First-principles data

r²SCAN ΔSCF on HSE06 geometries predicts that an O atom (bonded to 1 H at 0.98 Å and 2 Ge at 1.89 to 2.04 Å; bonded to the added H; 0.5 Å into the amorphous GeO2 from the interface) at interstitial H (charge +1; 0.1 Å into the amorphous GeO2 from the interface) in a stack of GeO2 on Ge(001) (remark: atoms' shifts narrowly missed their lab check; one small model of the interface) has a ΔEB(O 1s) referenced to the average line position inside the a-GeO₂ layer without the defect of 1.65 eV.
r2SCAN meta-GGA gives the N_O-Ti_Zr complex in baddeleyite (zirconium(IV) oxide) (q = +4, 3-coordinate O site, point group C1) an interatomic distance d_N–O from the defect N, averaged over 2 adjacent O atoms of 1.362 Å and a total spin magnetic moment of 1 Bohr magnetons.